| formula | symmetry | functional | result |
|---|---|---|---|
| Ag₂F₄Ni | P2₁/c, #14 | r²SCAN | heat of formation -1.6 eV per atom |
| Eu2Ni2Hg | Cmmm | r²SCAN | modulus of elasticity in shear 24 GPa; Young's modulus (Y) 64 GPa |